Calculated properties

- Nb solute at the Σ5(210)[001] STGB in bcc Mo, solute coverage of one atom per 0.89 nm²: r²SCAN (remark: this method missed its lab check) minimum segregation energy over all sites, relative to a substitutional site in bulk Mo (negative if bound) -0.23 eV